Computed values

Compound & Symmetry & System & Method & Computed bandgap [eV] \\
\hline
Al$_{2}$PdPt$_{2}$Zr$_{3}$Mg & Amm2 & - & LDA & 0.00 \\
Al$_{3}$AgTi$_{2}$ & Cmmm & (010) face, film thickness 18.6 Å & PBEsol & 0.00 \\
RhYGe & Pnma & (110) face, film thickness 9.1 Å & HSE06 & 0.00 \\
MoW$_{3}$Nb & Fmm2 & - & HSE06 & 0.00 \\